First-principles data

crystal	space group	case	functional	remark	result
NaBeAs	P4/nmm	-	r2SCAN	-	harmonic mean of the directional hole effective masses 0.307 m_0
Pd3Al	Fm-3m	-	SCAN+rVV10	-	mean atomic volume 14.3 Å3/atom
TiNi2	Fd-3m	-	EAM (force field)	-	lowest optical-branch frequency at the BZ center (negative for an imaginary mode) 84.50 cm^-1
Sc7Ni2Te2	Imm2	+3% strain applied along the [100] axis	HSE06	-	computed energy gap 0.00 eV
ordered Ta0.5Nb0.5Mo	Pmmm	(010) plane strained biaxially by -2%	HSE06	-	mean atomic volume 16.2 Å3/atom
ordered Pt2Ge0.5Si0.5	P4/mmm	-	PET-OMat-S (machine-learned potential)	-	lowest optical-branch frequency at the BZ center (negative for an imaginary mode) 71.13 cm^-1
SrPdBr6	R-3	-	PBEsol	without LO-TO splitting	top zone-centre optical mode 248 cm^-1
ordered Cs0.5Rb0.5KPtTe2	C2	(010) plane strained biaxially by +1%	HSE06	-	maximum first-shell Pt–neighbour separation r_max 2.666 Å; out-of-plane strain normal to (010) -0.490 %
C16H10CdN4O2	P-1	-	rVV10	-	computed direct band gap 2.387 eV
NbTiCSi	R3m	-	PET-MAD-S 1.6 (machine-learned potential)	-	lowest optical-branch frequency at the BZ center (negative for an imaginary mode) 202.1 cm^-1
Ti6RhPd	Pm-3	in the V6RhPd lattice	MACE-MPA-0 (machine-learned potential)	-	bulk elastic modulus 228 GPa
Sc2MnCuC	P4/mmm	-	LDA	not the ground state; doubtful	second-order elastic constant C44 45.90 GPa; Voigt-Reuss-Hill Poisson ratio ν_VRH 0.285; vL (polycrystal) 6.845 km/s; aggregate shear-wave velocity VS 3.753 km/s; θD from the mean sound velocity 516.5 K